DFT results

| crystal | system | functional | remark | segregation energy from a substitutional site in bulk Cu (negative if bound) [eV] |
|---|---|---|---|---|
| Zn-doped Σ11 (332)[1-10] symmetric tilt grain boundary in fcc Cu | segregation site: most open Cu, boundary area per solute atom = 1.20 nm² | r2SCAN meta-GGA | this method missed its lab check | -0.13 |
| Mn at the coincidence interface of Cu(111) with two sheets of 2H-MoS2 | substituting at the most open Cu lattice site, areal density one solute per 1.04 nm², 19:12 cell matching, rotation angle 6.6°, MoS$_{2}$ in-plane strains of -0.2% and -0.2% | r²SCAN+rVV10 | not checked against measurements; an idealized interface, with no sites tried inside the MoS2 | 0.01 |